monoclinic ordered YSc₀.₅Al₀.₅N₂ (#10), neutral Y vacancy (site 1 of 2), 32-atom supercell / DFT-PBE (remark: doubtful: the moment doesn't fit the electron count, so bands are partly filled on this k-mesh) / net μ_spin per cell 0.633 Bohr magnetons / highest spin magnetic moment among all atomic sites 0.095 Bohr magnetons
rhombohedral CrAgS₂ (#160), neutral S vacancy (6-fold site), -2% biaxial strain in the (0001) plane, 28-atom supercell / PBE+U / net μ_spin per cell 21 Bohr magnetons / highest spin magnetic moment among all atomic sites 3.329 Bohr magnetons
cubic antiperovskite Na₃OCl, neutral O interstitial, 40-atom supercell / DFT-PBE / net μ_spin per cell 1.999 Bohr magnetons / highest spin magnetic moment among all atomic sites 1.051 Bohr magnetons
tetragonal ordered AlAs₀.₅P₀.₅ (#115), Ge on the Al site, on 1 of 16 sublattice sites / mBJ (remark: doubtful: the moment doesn't fit the electron count, so bands are partly filled on this k-mesh) / net μ_spin per cell 0.854 Bohr magnetons / highest spin magnetic moment among all atomic sites 0.134 Bohr magnetons
rhombohedral Al₂NP (#160), Ge on the P site, dopant: Ge, 7.69% / hybrid DFT (HSE06) (remark: doubtful) / net μ_spin per cell 1 Bohr magnetons
alpha-AlCuCl₄, neutral Cu interstitial, 24-atom supercell / DFT (r2SCAN) / net μ_spin per cell 1 Bohr magnetons / highest spin magnetic moment among all atomic sites 0.170 Bohr magnetons
perovskite NiKF₃ (#221), Au on the Ni site, on 1 of 6 sublattice sites / SCAN / net μ_spin per cell 1 Bohr magnetons / highest spin magnetic moment among all atomic sites 1.708 Bohr magnetons
trigonal ordered WS₁.₅Se₀.₅ (#156), Fe on the W site (next to 6 S), 1-in-8 doping, with +1% equibiaxial strain parallel to (0001) / LDA+U (remark: doubtful: the moment doesn't fit the electron count, so bands are partly filled on this k-mesh) / net μ_spin per cell 2.125 Bohr magnetons / highest spin magnetic moment among all atomic sites 2.774 Bohr magnetons
monoclinic Al₂GeSiO₇ (#8), Sb on the Si site, on 1 of 4 sublattice sites / DFT-PBEsol / net μ_spin per cell 1 Bohr magnetons / highest spin magnetic moment among all atomic sites 0.162 Bohr magnetons
normal spinel TiMg₂O₄ (#227), neutral Mg on the Ti site, 28-atom supercell / DFT (LDA) (remark: doubtful: a missing or small moment may come from starting with too little spin, or none) / net μ_spin per cell 0.000 Bohr magnetons / highest spin magnetic moment among all atomic sites 0.000 Bohr magnetons
monoclinic ordered Si₀.₅Ge₂.₅N₄ (#9), neutral Ge vacancy (site 3 of 5), 28-atom supercell / PBE+D2 / net μ_spin per cell 4 Bohr magnetons / highest spin magnetic moment among all atomic sites 0.597 Bohr magnetons
TiNiCdTe₄, neutral Cd on the Te site (next to 3 Ni and 3 Ti) in a sheet, 28-atom supercell / DFT (LDA) (remark: doubtful) / net μ_spin per cell 0.001 Bohr magnetons / highest spin magnetic moment among all atomic sites 0.001 Bohr magnetons
NiTiTa2O8 (Imm2), Hf substituting for Ta (site 2 of 2), 1 in 6 / vdW-DF-C09 / net μ_spin per cell 5.076 Bohr magnetons / highest spin magnetic moment among all atomic sites 1.531 Bohr magnetons
monoclinic ordered In₀.₄Al₀.₆P₀.₈As₀.₂ (#8), Hf on the In site, on 1 of 6 sublattice sites / DFT-PBEsol (remark: doubtful: the moment doesn't fit the electron count, so bands are partly filled on this k-mesh) / net μ_spin per cell 0.664 Bohr magnetons / highest spin magnetic moment among all atomic sites 0.245 Bohr magnetons
S (P3121), Sb substituting for S, 1 in 27 / DFT-PBE / net μ_spin per cell 1 Bohr magnetons / highest spin magnetic moment among all atomic sites 0.287 Bohr magnetons
trigonal GaAl₂La₃O₉ (#164), neutral La vacancy (site 1 of 2), 45-atom supercell / WC (remark: doubtful) / net μ_spin per cell 0.086 Bohr magnetons / highest spin magnetic moment among all atomic sites 0.006 Bohr magnetons
monoclinic InYBa₂Te₅ (#4), neutral Te on the In site, 36-atom supercell / DFT (r2SCAN) / net μ_spin per cell 1 Bohr magnetons / highest spin magnetic moment among all atomic sites 0.290 Bohr magnetons
trigonal ZnHgCdTe₃ (#156), Ga on the Cd site, on 1 of 4 sublattice sites / hybrid DFT (HSE06) (remark: doubtful) / net μ_spin per cell 0.000 Bohr magnetons / highest spin magnetic moment among all atomic sites 0.000 Bohr magnetons
Cs2AgBiBr6 (Fm-3m), Cd substituting for Ag, 1 in 4 / DFT (LDA) (remark: doubtful) / net μ_spin per cell 0.210 Bohr magnetons / highest spin magnetic moment among all atomic sites 0.034 Bohr magnetons
Si2GeN4 (P21/m), neutral Ge vacancy, 28-atom cell / DFT-PBEsol / net μ_spin per cell 3.976 Bohr magnetons / highest spin magnetic moment among all atomic sites 0.738 Bohr magnetons
coesite (SiO₂), B on the Si site (site 2 of 2), on 1 of 8 sublattice sites / DFT-PBEsol / net μ_spin per cell 1 Bohr magnetons / highest spin magnetic moment among all atomic sites 0.204 Bohr magnetons
GeSb₂SeTe₃, Cl on the Te site (next to 3 Sb) in a sheet, on 1 of 12 sublattice sites / DFT (LDA) (remark: doubtful) / net μ_spin per cell 0.000 Bohr magnetons / highest spin magnetic moment among all atomic sites 0.000 Bohr magnetons
tetragonal AlP (#119), Pb on the Al site, 6.25% Pb-doped, under -0.8% (001) epitaxial strain / B3LYP (remark: doubtful) / net μ_spin per cell 0.500 Bohr magnetons / highest spin magnetic moment among all atomic sites 0.046 Bohr magnetons
rhombohedral FeTiO₃ (#161), neutral O vacancy, 40-atom supercell / DFT-PBE / net μ_spin per cell 0.016 Bohr magnetons / highest spin magnetic moment among all atomic sites 3.459 Bohr magnetons
monoclinic ordered In₀.₈Ga₀.₂As (#8), neutral As on the In site (site 2 of 2), 30-atom supercell / DFT-PBE / net μ_spin per cell 0.086 Bohr magnetons / highest spin magnetic moment among all atomic sites 0.010 Bohr magnetons
Ga5AlP6 (P3m1), neutral Ga vacancy (site 1 of 5), 48-atom cell / DFT (LDA) (remark: doubtful) / net μ_spin per cell 0.933 Bohr magnetons
monoclinic AlB₂N₃ (#8), neutral N vacancy (next to 1 B), 30-atom supercell / DFT-PBE / net μ_spin per cell 1 Bohr magnetons / highest spin magnetic moment among all atomic sites 0.093 Bohr magnetons
rocksalt ScN, neutral Sc vacancy, 32-atom supercell / DFT (LDA) (remark: doubtful) / net μ_spin per cell 1 Bohr magnetons
moissanite-6H (SiC), P on the C site (site 1 of 3), on 1 of 24 sublattice sites / DFT-PBE (remark: doubtful) / net μ_spin per cell 0.368 Bohr magnetons / highest spin magnetic moment among all atomic sites 0.051 Bohr magnetons
rhombohedral CuHFCl (#160), Pb on the Cu site, -1% biaxial strain in the (0001) plane (indexed on the ordered cell), 1 in 8 / PBE+D3 (remark: doubtful: the moment doesn't fit the electron count, so bands are partly filled on this k-mesh) / net μ_spin per cell 0.778 Bohr magnetons / highest spin magnetic moment among all atomic sites 0.622 Bohr magnetons
rhombohedral SnPbSTe (#160), neutral Te vacancy, 28-atom supercell / DFT-PBE (remark: doubtful) / net μ_spin per cell 0.328 Bohr magnetons / highest spin magnetic moment among all atomic sites 0.016 Bohr magnetons
Mn₂PAsS₆, neutral Mn vacancy in a sheet, 30-atom supercell / DFT-PBE / net μ_spin per cell 13 Bohr magnetons / highest spin magnetic moment among all atomic sites 2.542 Bohr magnetons